Simulation summary

| Compound | Space group | Functional | Result |
|---|---|---|---|
| CoCuF6 | No. 14 | r2SCAN+U | density 4.16 g/cm³; energy above competing phases 4 meV/atom |
| Be4Ir4Os2Si5 | No. 69 | r2SCAN meta-GGA | density 12.27 g/cm³; energy above competing phases 196 meV/atom; cohesive energy 5.99 eV/atom; states at Fermi level 0.38 per eV per atom |